DFT results

compound & case & theory & remark & formation energy of the added H (relative to H2 at 0 K, uncorrected) [eV] \\
\hline
orthorhombic (Pca2_1) Hf$_{0.5}$Zr$_{0.5}$O$_{2}$(111) ferroelectric capacitor with Ru(0001) electrodes at zero bias & 6 cation planes thick, ordered alloy, hcp Ru strained to fit the film, abrupt single-domain model, polarization counted from cubic fluorite, polarized from bottom to top, with one added H atom just under cation plane 2 from the bottom (by its place in the cubic fluorite), one per 45 Å², neutral cell & PBEsol with a finer k-mesh on r2SCAN+rVV10 geometries & not checked against measurements & 0.36 \\